Calculated properties

formula & symmetry & theory & remark & near-Fermi-level density of states (DOS, window half-width ≈ 0.4 eV) [states/eV per atom] & spin polarization near the Fermi level [%] \\
\hline
Hf2ZrMoO8 & P2 & DFT (r2SCAN) & doubtful & 0.219 & 99.83 \\